We ran HSE on a Si-for-Ga substitution next to an In monovacancy in IGZO (No. 10) (Ga and Zn ordered in rows, charge -1, spin 1/2, on the In site with 6 O at a mean 2.19 Å, about C1 symmetry, nucleus: In with 6 O at 2.13 to 2.23 Å, 5.1 Å from the atom with the most spin) (remark: the sign means little, as η is near 1) and found that its e²Qq/h of ¹¹⁵In is -159 MHz and its asymmetry parameter η is 0.95.

When interstitial O next to interstitial O in bixbyite indium oxide (No. 206) (charge +1, spin 1/2, about C1 symmetry, nucleus: In with 5 O at 2.06 to 2.20 Å, 3.02 Å from the atom with the most spin) is calculated with DD-PBE0 on HSE06 geometries, the e²Qq/h of ¹¹⁵In is 202 MHz and the spin-up minus spin-down electron count in the atom's Voronoi cell is 0.002 electrons.